DFT results

a C dangling bond (backed by three Si) near the interface of Al2O3 on 4H-SiC(0001), 0.9 Å into the 4H-SiC from interface 2, the C face, (000-1), of 4H-SiC against Al2O3, total charge 0, reaction: C• + H2 → C-H + H
functional: RPBE
remark: one path at one site in one model; the released atom ends up bonded, not free; the products have a lower arrangement; the same calculation in HSE06 missed its lab check
E_FS − E(DB⁰) − E(H2, gas): 0.95 eV

low-density a-InGaZnO4 model with ρ = 5.53 g·cm⁻³, O atom (bonded to 2 Ga and 1 Zn; 3.21 Å from the defect) at an O vacancy (charge 0; the missing O was bonded to 1 In and 2 Ga; nearest metals Ga at 1.5 Å, In at 1.7 Å, Ga at 2.5 Å, Zn at 3.3 Å and In at 3.4 Å)
functional: DFT (r2SCAN)
remark: not checked against measurements; a learned potential made the glass; with the core hole its sign may differ
initial-state O 1s core-level shift (CLS) from the mean O binding energy in the defect-free film: 0.30 eV
initial-state chemical shift of the O 1s XPS binding energy from the same atom's defect-free value: 0.15 eV

beta-Si3N4, As dopant on a N site, most favourable atomic arrangement for each defect charge
functional: DFT (r2SCAN)
remark: not checked against measurements
minimum principal component of the elastic dipole tensor, charge state +2, Fermi level at the valence band maximum (positive for expansion): 1.8 eV
P_2 (principal elastic dipole components ordered P_1 ≤ P_2 ≤ P_3, positive = expansive), q = +2, E_F = E_VBM: 34.2 eV
maximum eigenvalue of the elastic dipole tensor P_ij for q = +2 and E_F = E_VBM (positive = expansive): 34.2 eV

Si(100)-(2×1) surface with every surface dimer terminated by one H per atom, etch step (*Si)2(*SiH)GeH + F2(g) → (*Si)(*SiH)GeHF + *SiF (F2 breaking the Ge-Si back bond; Ge in place of the reacting Si atom), surface area of 1.18 nm² per cell
functional: HSE06-D3(BJ)//r2SCAN+rVV10
remark: not checked against measurements
E(product) − E(separated reactants): -5.83 eV

P42/mnm phase of SnO2 in which titanium substitutes for 3.12% of the tin atoms (8.6×10²⁰ dopants per cm³), periodically doped with neutral impurities, r2SCAN cell parameters from before doping, excluding SOC
functional: TASK on r2SCAN geometries
remark: not checked against measurements
host-core-aligned shift of the valence band maximum (VBM) with doping: 0.028 eV
spectral weight retained by the valence band edge: 99 %
VBM weight on Ti: 0.0 %
CBM energy of the doped crystal relative to the pristine CBM, after alignment at the host cores: 0.107 eV
Bloch spectral weight of the CB edge: 96 %
percentage contribution of titanium to the conduction band minimum (CBM): 0.4 %

individual Ru ad-atom on Ru(0001) whose topmost layer has one in four atoms replaced by Pt
functional: transition-state theory on RPBE with r2SCAN+rVV10's prefactor
remark: not checked against measurements; the added element's arrangement is assumed
per-path rate constant for hopping in the lowest-barrier direction at 25 °C: 6e-05 s⁻¹
per-path rate constant for hopping in the lowest-barrier direction at 100 °C: 0.15 s⁻¹
per-path rate constant for hopping in the lowest-barrier direction at 250 °C: 1200 s⁻¹
per-path rate constant for hopping in the lowest-barrier direction at 400 °C: 160000 s⁻¹

Al vacancy on Al/Lu-terminated C15 Al2Lu(110), unreconstructed, termination with the lowest surface energy
functional: DFT (r2SCAN)
remark: not checked against measurements; its lowest form is Al vacancy plus Al on Lu's site plus Lu on Al's site; a lower path may exist; uses lower magnetic states in which it wasn't relaxed; a lower electronic state may exist; this ideal face wouldn't be stable in equilibrium
harmonic TST attempt frequency for the hop across [-110]: 26 THz
ν_imag at the saddle point (magnitude), across [-110]: 2.4 THz

the gas-phase reaction Ge(CH2Ph)Cl3 → GeCl3 + CH2Ph
functional: CCSD(T)//PBE0-D3(BJ)
BDE at 298 K: 288.2 kJ/mol